DFT results

formula; space group; functional; calculated E_g [eV]; lab value
Sr₆HfO₈; Fm3̄m; DFT-HSE06; 5.14; -
rock salt MgTe; -; HSEsol; 1.08; MgTe (phase not stated): band gap = 3.49 eV
BaCu4S4; I4/m; r²SCANh; 0.00; -
Ca8Mn8HfSi7O32; Cm; DFT-HSE06; 4.05; -